Q: What does rev-vdW-DF2 give for an ordered monolayer of the thiol C10H5F17S (R-SH → RS* + H*, R = 1H,1H,2H,2H-perfluorodecyl, H* on a surface anion) on bare rutile SnO₂(110) (remark: this kind of calculation missed its lab check; sensitive to the slab's thickness)?
A: The surface coverage that minimizes the energy per molecule (out of 1.86, 2.33 and 3.11) is 1.86 molecules/nm².

Task: estimate the rev-vdW-DF2 result for an ordered monolayer of the phosphonic acid C11H25O3P (R-PO(OH)2 → RPO3H* + H*, R = undecyl, H* on a surface anion) on bare AlN(10-10) (remark: this kind of calculation missed its lab check; at one density or more, protons moved, so the layer isn't quite the equation's product; at one density or more, the molecules pull a cation off the surface, and may etch it).
Answer: surface coverage that minimizes the energy per molecule (out of 2.59, 3.24 and 4.32) 3.24 molecules/nm²